First-principles data

* MgAcSiBr in R-3m, No. 166, on the lattice of MgAcGeBr: vdW-DF2 (remark: without LO-TO splitting) top zone-centre optical mode 299 1/cm
* chalcopyrite CuInTe2: CHGNet 0.3.0 (machine-learned potential) (remark: without LO-TO splitting) top zone-centre optical mode 144 1/cm